At the DFT-r2SCAN level, Ga on Sn's site next to Ta on Sn's site in rutile SnO2 in P42/mnm (charge 0) shows a Q_Sn (Bader, single atom at r = 4.7 Å from the defect centre) of 2.58 e and a Q_Sn (Bader, single atom at r = 4.9 Å from the defect centre) of 2.58 e.